First-principles data

Q: What does DFT-PBEsol give for C54 titanium disilicide in Fddd (at 4 GPa)?
A: The longest Ti bond length in the first coordination shell is 2.724 Å and the (V − V0)/V0 is -2.471 %.